Computed values

PBEsol run on Pd4Pt5Rh(110) slab (P4/mmm), 7.8 Å thick film finished: surface energy = 2.2 J/m2
HSE06 run on gamma-Rh2SrAs2(101) slab, 19.1 Å thick film (remark: doubtful: it includes the strain energy of another functional's geometry) finished: surface energy = 0.8 J/m2